Simulation summary

compound, theory, remark, formation energy relative to SiH₄(g) and H₂(g) [eV]
Si2 adsorbed on Ru(0001), RPBE//rev-vdW-DF2, the same calculation in rev-vdW-DF2 missed its lab check; an adsorbate's atoms are at most weakly bonded to each other, -1.62